[PET-MAD-S 1.6 (machine-learned potential)] P2 Zn1 (Pna2_1): formation energy = -0.3 eV per atom [experiment: P2 Zn1 (phase not stated): formation enthalpy = -24.3 kcal/mol (298 K)]